Relaxed structures from a DFT study of AlH(CH3) adsorbed on Al-terminated RuAl(100) precovered with 14.9 Al per nm²

They can include metastable forms and reference structures, such as a clean host or a free molecule. Learned potentials proposed many of the starting structures, and made any amorphous part.

A slab (Al65CH4Ru36), relaxed in rev-vdW-DF2 with the first 48 atoms held:
106
Lattice="10.7907 0 0 -4.1503 9.9606 0 0 0 30" pbc="T T F"
Al 0 0 6
Al 4.15 0.83 6
Al 8.3 1.66 6
Al 1.66 2.49 6
Al 5.81 3.32 6
Al -0.83 4.15 6
Al 3.32 4.98 6
Al 7.471 5.81 6
Al 0.83 6.64 6
Al 4.98 7.471 6
Al -1.66 8.3 6
Al 2.49 9.131 6
Ru 2.075 0.415 7.496
Ru 6.225 1.245 7.496
Ru -0.415 2.075 7.496
Ru 3.735 2.905 7.496
Ru 7.886 3.735 7.496
Ru 1.245 4.565 7.496
Ru 5.395 5.395 7.496
Ru -1.245 6.225 7.496
Ru 2.905 7.056 7.496
Ru 7.055 7.886 7.496
Ru 0.415 8.716 7.496
Ru 4.565 9.546 7.496
Al 0 0 8.993
Al 4.15 0.83 8.993
Al 8.3 1.66 8.993
Al 1.66 2.49 8.993
Al 5.81 3.32 8.993
Al -0.83 4.15 8.993
Al 3.32 4.98 8.993
Al 7.471 5.81 8.993
Al 0.83 6.64 8.993
Al 4.98 7.471 8.993
Al -1.66 8.3 8.993
Al 2.49 9.131 8.993
Ru 2.075 0.415 10.489
Ru 6.225 1.245 10.489
Ru -0.415 2.075 10.489
Ru 3.735 2.905 10.489
Ru 7.886 3.735 10.489
Ru 1.245 4.565 10.489
Ru 5.395 5.395 10.489
Ru -1.245 6.225 10.489
Ru 2.905 7.056 10.489
Ru 7.055 7.886 10.489
Ru 0.415 8.716 10.489
Ru 4.565 9.546 10.489
Al 8.328 1.645 11.941
Al 7.442 5.828 11.947
Al -1.683 8.314 11.944
Al 2.518 9.107 11.945
Al 0.003 0.004 11.985
Al 4.107 0.858 11.957
Al 1.663 2.493 12.007
Al 5.768 3.352 11.958
Al -0.786 4.127 11.959
Al 3.317 4.977 12.009
Al 0.87 6.612 11.962
Al 4.977 7.467 11.988
Ru 6.207 1.259 13.396
Ru 7.89 3.738 13.422
Ru -1.225 6.208 13.42
Ru 0.417 8.718 13.424
Ru 7.058 7.888 13.539
Ru 4.571 9.55 13.544
Ru 2.069 0.404 13.565
Ru -0.423 2.07 13.559
Ru 3.715 2.913 13.639
Ru 1.268 4.551 13.635
Ru 5.393 5.403 13.577
Ru 2.912 7.06 13.579
Al 8.208 1.694 14.731
Al 7.548 5.779 14.742
Al -1.597 8.229 14.734
Al 2.431 9.207 14.73
Al 4.211 0.785 14.781
Al 5.88 3.282 14.77
Al -0.883 4.179 14.793
Al 0.776 6.682 14.782
Al 1.613 2.437 14.927
Al 3.345 5.025 14.947
Al 4.999 7.498 14.889
Al 6.63 9.951 14.896
Al 2.25 0.143 16.581
Al 3.889 2.833 16.625
Al 5.622 5.335 16.567
Al 2.724 7.32 16.603
Al 7.281 7.739 16.573
Al 4.349 9.7 16.566
Al -0.793 2.152 16.652
Al 7.839 3.759 16.744
Al 1.12 4.71 16.713
Al 0.419 8.734 16.729
Al 6.188 1.269 16.804
Al -1.208 6.199 16.797
Al 1.491 2.26 17.909
Al 5.043 7.575 18.034
Al 6.601 9.895 18.042
Al 3.465 5.333 18.157
Al 3.726 3.076 19.29
H 2.03 2.597 19.507
H 4.674 0.999 20.456
H 5.87 2.32 20.472
C 4.803 2.084 20.6
H 4.516 2.333 21.632

A slab (Al65CH4Ru36), relaxed in rev-vdW-DF2 with the first 48 atoms held:
106
Lattice="10.7907 0 0 -4.1503 9.9606 0 0 0 30" pbc="T T F"
Al 0 0 6
Al 4.15 0.83 6
Al 8.3 1.66 6
Al 1.66 2.49 6
Al 5.81 3.32 6
Al -0.83 4.15 6
Al 3.32 4.98 6
Al 7.471 5.81 6
Al 0.83 6.64 6
Al 4.98 7.471 6
Al -1.66 8.3 6
Al 2.49 9.131 6
Ru 2.075 0.415 7.496
Ru 6.225 1.245 7.496
Ru -0.415 2.075 7.496
Ru 3.735 2.905 7.496
Ru 7.886 3.735 7.496
Ru 1.245 4.565 7.496
Ru 5.395 5.395 7.496
Ru -1.245 6.225 7.496
Ru 2.905 7.056 7.496
Ru 7.055 7.886 7.496
Ru 0.415 8.716 7.496
Ru 4.565 9.546 7.496
Al 0 0 8.993
Al 4.15 0.83 8.993
Al 8.3 1.66 8.993
Al 1.66 2.49 8.993
Al 5.81 3.32 8.993
Al -0.83 4.15 8.993
Al 3.32 4.98 8.993
Al 7.471 5.81 8.993
Al 0.83 6.64 8.993
Al 4.98 7.471 8.993
Al -1.66 8.3 8.993
Al 2.49 9.131 8.993
Ru 2.075 0.415 10.489
Ru 6.225 1.245 10.489
Ru -0.415 2.075 10.489
Ru 3.735 2.905 10.489
Ru 7.886 3.735 10.489
Ru 1.245 4.565 10.489
Ru 5.395 5.395 10.489
Ru -1.245 6.225 10.489
Ru 2.905 7.056 10.489
Ru 7.055 7.886 10.489
Ru 0.415 8.716 10.489
Ru 4.565 9.546 10.489
Al 0.006 0.011 11.996
Al 4.108 0.845 11.955
Al 8.337 1.648 11.952
Al 1.651 2.481 12
Al 5.78 3.353 11.955
Al -0.797 4.117 11.959
Al 3.325 4.992 12
Al 7.435 5.821 11.95
Al 0.873 6.623 11.959
Al 4.973 7.461 11.996
Al -1.684 8.329 11.95
Al 2.515 9.101 11.952
Ru 6.21 1.256 13.4
Ru 7.886 3.735 13.432
Ru -1.231 6.216 13.402
Ru 0.416 8.716 13.432
Ru 3.719 2.916 13.544
Ru 7.058 7.884 13.534
Ru 4.564 9.547 13.539
Ru 2.073 0.418 13.609
Ru -0.409 2.075 13.615
Ru 1.262 4.554 13.562
Ru 5.392 5.396 13.609
Ru 2.908 7.051 13.615
Al 8.21 1.694 14.748
Al 7.558 5.777 14.747
Al -1.596 8.233 14.747
Al 2.425 9.202 14.747
Al 4.218 0.822 14.778
Al 5.844 3.261 14.778
Al -0.87 4.21 14.783
Al 0.759 6.655 14.783
Al 1.675 2.499 14.939
Al 3.317 4.963 14.939
Al 5.003 7.499 14.905
Al 6.623 9.93 14.905
Al 2.264 0.229 16.585
Al -0.664 2.177 16.59
Al 5.64 5.292 16.585
Al 2.715 7.248 16.589
Al 7.291 7.729 16.578
Al 4.334 9.7 16.576
Al 7.883 3.734 16.744
Al 0.415 8.719 16.743
Al 6.178 1.277 16.838
Al 3.856 2.825 16.801
Al 1.114 4.652 16.79
Al -1.199 6.195 16.844
Al 5.033 7.545 18
Al 6.593 9.884 18
Al 1.468 2.216 18.203
Al 3.498 5.266 18.2
H 5.037 2.049 19.887
Al 2.869 3.487 20.062
C 4.433 2.458 20.711
H 1.813 4.189 21.046
H 4.105 1.615 21.341
H 5.087 3.099 21.324

A slab (Al65CH4Ru36), relaxed in rev-vdW-DF2 with the first 48 atoms held:
106
Lattice="10.7907 0 0 -4.1503 9.9606 0 0 0 30" pbc="T T F"
Al 0 0 6
Al 4.15 0.83 6
Al 8.3 1.66 6
Al 1.66 2.49 6
Al 5.81 3.32 6
Al -0.83 4.15 6
Al 3.32 4.98 6
Al 7.471 5.81 6
Al 0.83 6.64 6
Al 4.98 7.471 6
Al -1.66 8.3 6
Al 2.49 9.131 6
Ru 2.075 0.415 7.496
Ru 6.225 1.245 7.496
Ru -0.415 2.075 7.496
Ru 3.735 2.905 7.496
Ru 7.886 3.735 7.496
Ru 1.245 4.565 7.496
Ru 5.395 5.395 7.496
Ru -1.245 6.225 7.496
Ru 2.905 7.056 7.496
Ru 7.055 7.886 7.496
Ru 0.415 8.716 7.496
Ru 4.565 9.546 7.496
Al 0 0 8.993
Al 4.15 0.83 8.993
Al 8.3 1.66 8.993
Al 1.66 2.49 8.993
Al 5.81 3.32 8.993
Al -0.83 4.15 8.993
Al 3.32 4.98 8.993
Al 7.471 5.81 8.993
Al 0.83 6.64 8.993
Al 4.98 7.471 8.993
Al -1.66 8.3 8.993
Al 2.49 9.131 8.993
Ru 2.075 0.415 10.489
Ru 6.225 1.245 10.489
Ru -0.415 2.075 10.489
Ru 3.735 2.905 10.489
Ru 7.886 3.735 10.489
Ru 1.245 4.565 10.489
Ru 5.395 5.395 10.489
Ru -1.245 6.225 10.489
Ru 2.905 7.056 10.489
Ru 7.055 7.886 10.489
Ru 0.415 8.716 10.489
Ru 4.565 9.546 10.489
Al 4.123 0.845 11.941
Al 5.782 3.344 11.945
Al -0.807 4.136 11.944
Al 0.858 6.623 11.947
Al 8.344 1.632 11.957
Al 1.657 2.487 11.985
Al 3.323 4.984 11.988
Al 7.431 5.839 11.962
Al 4.983 7.474 12.01
Al -1.704 8.323 11.959
Al 2.532 9.099 11.958
Al 6.638 9.957 12.007
Ru 6.244 1.231 13.396
Ru 7.883 3.733 13.424
Ru -1.265 6.243 13.42
Ru 0.41 8.713 13.421
Ru 3.73 2.9 13.545
Ru 1.243 4.563 13.539
Ru 2.083 0.42 13.559
Ru -0.409 2.087 13.565
Ru 5.388 5.391 13.579
Ru 2.907 7.047 13.577
Ru 7.033 7.9 13.635
Ru 4.586 9.537 13.641
Al 4.243 0.795 14.731
Al 5.87 3.244 14.73
Al -0.893 4.221 14.733
Al 0.752 6.672 14.742
Al 8.239 1.706 14.781
Al 7.524 5.769 14.782
Al -1.607 8.272 14.793
Al 2.42 9.168 14.77
Al 0.048 0.053 14.927
Al 1.671 2.5 14.896
Al 3.302 4.953 14.889
Al 4.956 7.425 14.947
Al -0.589 2.347 16.58
Al 3.951 2.751 16.566
Al 1.019 4.712 16.573
Al 5.577 5.13 16.603
Al 2.678 7.116 16.567
Al 4.412 9.618 16.623
Al 2.452 0.338 16.653
Al 7.882 3.717 16.729
Al 7.182 7.741 16.714
Al 0.461 8.692 16.746
Al 6.263 1.22 16.804
Al -1.282 6.252 16.797
Al 0.168 0.231 17.91
Al 1.7 2.555 18.042
Al 3.257 4.876 18.034
Al 4.836 7.117 18.155
Al 4.57 9.374 19.286
H 6.265 9.856 19.508
H 7.76 1.487 20.449
H 6.567 0.164 20.45
C 7.632 0.402 20.59
H 7.909 0.152 21.624

A slab (Al65CH4Ru36), relaxed in rev-vdW-DF2 with the first 48 atoms held:
106
Lattice="10.7907 0 0 -4.1503 9.9606 0 0 0 30" pbc="T T F"
Al 0 0 6
Al 4.15 0.83 6
Al 8.3 1.66 6
Al 1.66 2.49 6
Al 5.81 3.32 6
Al -0.83 4.15 6
Al 3.32 4.98 6
Al 7.471 5.81 6
Al 0.83 6.64 6
Al 4.98 7.471 6
Al -1.66 8.3 6
Al 2.49 9.131 6
Ru 2.075 0.415 7.496
Ru 6.225 1.245 7.496
Ru -0.415 2.075 7.496
Ru 3.735 2.905 7.496
Ru 7.886 3.735 7.496
Ru 1.245 4.565 7.496
Ru 5.395 5.395 7.496
Ru -1.245 6.225 7.496
Ru 2.905 7.056 7.496
Ru 7.055 7.886 7.496
Ru 0.415 8.716 7.496
Ru 4.565 9.546 7.496
Al 0 0 8.993
Al 4.15 0.83 8.993
Al 8.3 1.66 8.993
Al 1.66 2.49 8.993
Al 5.81 3.32 8.993
Al -0.83 4.15 8.993
Al 3.32 4.98 8.993
Al 7.471 5.81 8.993
Al 0.83 6.64 8.993
Al 4.98 7.471 8.993
Al -1.66 8.3 8.993
Al 2.49 9.131 8.993
Ru 2.075 0.415 10.489
Ru 6.225 1.245 10.489
Ru -0.415 2.075 10.489
Ru 3.735 2.905 10.489
Ru 7.886 3.735 10.489
Ru 1.245 4.565 10.489
Ru 5.395 5.395 10.489
Ru -1.245 6.225 10.489
Ru 2.905 7.056 10.489
Ru 7.055 7.886 10.489
Ru 0.415 8.716 10.489
Ru 4.565 9.546 10.489
Al 8.353 1.654 11.945
Al 5.786 3.36 11.949
Al 2.506 9.092 11.94
Al 0.009 0 12.003
Al 4.095 0.845 11.961
Al 1.664 2.473 11.998
Al -0.809 4.126 11.954
Al 3.328 4.991 11.988
Al 7.445 5.823 11.958
Al 0.851 6.631 11.952
Al 4.982 7.464 11.992
Al -1.688 8.322 11.967
Ru 6.231 1.244 13.337
Ru -1.241 6.208 13.441
Ru 7.898 3.723 13.459
Ru 1.251 4.557 13.525
Ru 0.41 8.727 13.454
Ru 4.538 9.55 13.545
Ru -0.397 2.065 13.577
Ru 3.736 2.923 13.568
Ru 5.401 5.396 13.585
Ru 2.898 7.069 13.571
Ru 7.044 7.889 13.566
Ru 2.081 0.419 13.669
Al 4.277 0.835 14.793
Al 8.227 1.678 14.768
Al 5.881 3.231 14.755
Al -0.851 4.17 14.799
Al 7.537 5.769 14.774
Al 0.776 6.648 14.761
Al -1.608 8.219 14.775
Al 2.421 9.214 14.776
Al 1.655 2.535 14.919
Al 3.3 5.011 14.88
Al 4.967 7.487 14.901
Al 6.562 9.946 14.906
Al 2.135 0.275 16.522
Al 3.873 2.893 16.527
Al 5.591 5.257 16.574
Al 2.705 7.185 16.592
Al 7.235 7.758 16.609
Al -0.57 2.183 16.737
Al 0.355 8.626 16.71
Al 4.295 9.706 16.7
Al 7.874 3.68 16.776
Al 1.062 4.699 16.768
Al -1.267 6.207 16.782
Al 6.093 1.236 16.877
Al 4.971 7.439 18.06
Al 3.385 5.051 18.15
Al 6.58 9.875 18.208
Al 1.779 2.466 18.255
H 5.324 1.194 18.518
Al 3.725 0.493 18.705
C -0.554 9.62 20.489
H -1.454 8.99 20.562
H 0.327 8.985 20.676
H 3.545 0.423 21.28

A slab (Al65CH4Ru36), relaxed in rev-vdW-DF2 with the first 48 atoms held:
106
Lattice="10.7907 0 0 -4.1503 9.9606 0 0 0 30" pbc="T T F"
Al 0 0 6
Al 4.15 0.83 6
Al 8.3 1.66 6
Al 1.66 2.49 6
Al 5.81 3.32 6
Al -0.83 4.15 6
Al 3.32 4.98 6
Al 7.471 5.81 6
Al 0.83 6.64 6
Al 4.98 7.471 6
Al -1.66 8.3 6
Al 2.49 9.131 6
Ru 2.075 0.415 7.496
Ru 6.225 1.245 7.496
Ru -0.415 2.075 7.496
Ru 3.735 2.905 7.496
Ru 7.886 3.735 7.496
Ru 1.245 4.565 7.496
Ru 5.395 5.395 7.496
Ru -1.245 6.225 7.496
Ru 2.905 7.056 7.496
Ru 7.055 7.886 7.496
Ru 0.415 8.716 7.496
Ru 4.565 9.546 7.496
Al 0 0 8.993
Al 4.15 0.83 8.993
Al 8.3 1.66 8.993
Al 1.66 2.49 8.993
Al 5.81 3.32 8.993
Al -0.83 4.15 8.993
Al 3.32 4.98 8.993
Al 7.471 5.81 8.993
Al 0.83 6.64 8.993
Al 4.98 7.471 8.993
Al -1.66 8.3 8.993
Al 2.49 9.131 8.993
Ru 2.075 0.415 10.489
Ru 6.225 1.245 10.489
Ru -0.415 2.075 10.489
Ru 3.735 2.905 10.489
Ru 7.886 3.735 10.489
Ru 1.245 4.565 10.489
Ru 5.395 5.395 10.489
Ru -1.245 6.225 10.489
Ru 2.905 7.056 10.489
Ru 7.055 7.886 10.489
Ru 0.415 8.716 10.489
Ru 4.565 9.546 10.489
Al 8.322 1.631 11.949
Al -0.794 4.142 11.949
Al 0.849 6.609 11.947
Al 2.526 9.125 11.947
Al 4.123 0.863 11.956
Al 1.671 2.501 12
Al 5.765 3.339 11.968
Al 3.322 4.953 11.996
Al 7.436 5.845 11.968
Al 5.006 7.479 11.996
Al -1.701 8.313 11.956
Al 6.634 9.947 11.999
Ru 6.231 1.235 13.441
Ru 7.876 3.741 13.397
Ru -1.233 6.224 13.441
Ru 0.429 8.706 13.401
Ru -0.421 2.079 13.525
Ru 2.922 7.044 13.463
Ru 2.067 0.421 13.553
Ru 3.732 2.919 13.634
Ru 1.247 4.577 13.617
Ru 5.373 5.41 13.6
Ru 7.041 7.883 13.634
Ru 4.556 9.539 13.617
Al 4.218 0.761 14.731
Al -1.57 8.265 14.731
Al 8.243 1.728 14.756
Al 5.896 3.291 14.783
Al -0.915 4.177 14.756
Al 7.53 5.742 14.783
Al 0.838 6.717 14.789
Al 2.422 9.094 14.789
Al -0.005 0.037 14.903
Al 1.624 2.481 14.903
Al 3.293 5.047 14.947
Al 4.909 7.47 14.946
Al 2.241 0.304 16.523
Al -0.661 2.239 16.609
Al 3.932 2.727 16.558
Al 0.993 4.68 16.6
Al 7.294 7.772 16.558
Al 4.362 9.734 16.6
Al 5.536 5.302 16.708
Al 0.346 8.761 16.732
Al 6.218 1.238 16.751
Al -1.242 6.234 16.752
Al 7.831 3.772 16.869
Al 2.587 7.267 17.049
Al 0.042 0.069 18.013
Al 1.612 2.424 18.013
Al 3.177 4.666 18.168
Al 5.215 7.723 18.169
H 2.042 7.629 18.743
Al 3.294 6.795 19.652
C 2.975 7.003 21.584
H 1.998 6.581 21.862
H 2.987 8.067 21.865
H 3.754 6.484 22.161
